Computed values

Task: estimate the GW (G0W0@r²SCAN) result for PdB2S4O16 [P-1].
Answer: calculated band gap 4.82 eV

Task: estimate the r²SCAN+U result for Sr4Mn3Ge3O15 [P63/m].
Answer: plasma frequency 0.71 eV, rms Fermi velocity 1.27 ×10⁵ m/s, resistivity times mean free path 135 ×10⁻¹⁶ Ω m², lowest plasma frequency 0.61 eV, highest plasma frequency 0.88 eV and resistivity times mean free path along best axis 106 ×10⁻¹⁶ Ω m²

Q: What does r2SCAN give for Mg6PdGa2 [P-62m]?
A: The elastic constant (C11) is 111 GPa, the elastic constant (C12) is 32.3 GPa, the elastic constant (C13) is 41.7 GPa, the elastic constant (C33) is 60.9 GPa and the elastic constant (C44) is 30.4 GPa.

Q: What does r2SCAN give for BaAuGe2 [Cmcm]?
A: The shear modulus is 24.2 GPa, the Young's modulus is 62.8 GPa, the Poisson ratio is 0.30, the density is 7.56 g/cm³, the hydrostatic bulk modulus is 48.7 GPa and the universal anisotropy index is 2.4.

Task: estimate the r2SCAN result for Cu2HfTe2Se [C2/m].
Answer: electron effective mass 0.83 m_e

Q: What does r2SCAN give for LaSc2Ag2In2 [R-3m]?
A: The calculated band gap is 0.00 eV.

Q: What does r²SCAN shifted to the HSE06 gap give for Zn4ZrTiO8 [C2/m]?
A: The refractive index at long wavelengths is 2.05, the electronic permittivity is 4.22, the refractive index at 589 nm is 2.11, the birefringence at long wavelengths is 0.098, the birefringence at 589 nm is 0.112 and the Abbe number is 27.

Task: estimate the HSE06 result for TlZn3GaO6 [R3m].
Answer: calculated band gap 2.03 eV

Task: estimate the r2SCAN result for VNiGa [P-62m].
Answer: mean Bader basin volume (V) 10.6 Å³, mean Bader basin volume (Ni) 13.6 Å³ and mean Bader basin volume (Ga) 14.1 Å³

Q: What does r²SCAN+rVV10 give for ScTe5 [Cm]?
A: The mean Bader basin volume (Sc) is 12.0 Å³ and the mean Bader basin volume (Te) is 33.9 Å³.

Q: What does r2SCAN give for C14 Laves phase KAu2?
A: The reflectance (450 nm) is 47 %, the reflectance (550 nm) is 37 %, the reflectance (633 nm) is 36 % and the reflectance (650 nm) is 41 %.

Q: What does r²SCAN+U give for BaWF6 [C2/m]?
A: The Curie Weiss temperature is 1.1 K.

Q: What does r²SCAN+rVV10 give for LiH4IO6·H2O [P-1]?
A: The shear modulus is 18.3 GPa, the Young's modulus is 47.1 GPa, the Poisson ratio is 0.29, the density is 3.19 g/cm³, the hydrostatic bulk modulus is 33.7 GPa and the universal anisotropy index is 1.4.

Q: What does r2SCAN give for Mg5Zn2In4 [Pbam]?
A: The interband ε2 (3 eV) is 7.3 and the interband ε2 (5 eV) is 1.3.

Task: estimate the r²SCAN+rVV10 result for Ca3SbP [Pmmn].
Answer: distance to the next valence band 0.12 eV

Q: What does r²SCAN+rVV10 give for Rb2Ag2ZrTeS3 [P1]?
A: The volume is 28.8 Å³/atom.

Q: What does r2SCAN give for Sc5Sn3Se [P63/mcm]?
A: The colour CIELAB (L*) is 75, the colour CIELAB (a*) is 1, the colour CIELAB (b*) is 4 and the colour CIELAB (C*) is 4.

Q: What does r2SCAN give for K2PuZrS4 [P2/m]?
A: The sizes of spin moments (with spin-orbit coupling, Pu) is 4.68 μB and the sizes of spin moments (with spin-orbit coupling, Zr) is 0.35 μB.

Task: estimate the r2SCAN result for BaAuGa2Ge [I-4m2].
Answer: quadrupole coupling size (Ga) 9.55 MHz, highest NQR line (Ga) 5.46 MHz, field gradient Vzz (Ge) -13.0 ×10²¹ V/m², field gradient's asymmetry (Ge) 0.00, quadrupole coupling size (Ge) 61.5 MHz and highest NQR line (Ge) 10.2 MHz

Q: What does r²SCAN+SOC give for C12H22O6Zn [P-1]?
A: The valence spin splitting is 0.00 meV, the valence spin splitting coefficient α is 0.00 eV Å, the conduction spin splitting is 0.00 meV and the conduction spin splitting coefficient α is 0.00 eV Å.

Task: estimate the r2SCAN result for Ca4Zn3Ga5 [Pm].
Answer: calculated band gap 0.00 eV

Task: estimate the r2SCAN result for MgAg9Al2 [P4/mmm].
Answer: mean Bader charge (Mg) 1.57 e, mean Bader charge (Ag) -0.39 e and mean Bader charge (Al) 0.99 e

Task: estimate the r²SCAN+rVV10 result for La4SnBiSe2 [P2/m].
Answer: mean Bader basin volume (La) 24.5 Å³, mean Bader basin volume (Sn) 43.6 Å³, mean Bader basin volume (Bi) 44.4 Å³ and mean Bader basin volume (Se) 35.4 Å³

Q: What does r²SCAN+rVV10 give for ordered Sn3AsSe1.5S0.5 [C2/m]?
A: The calculated band gap is 0.00 eV.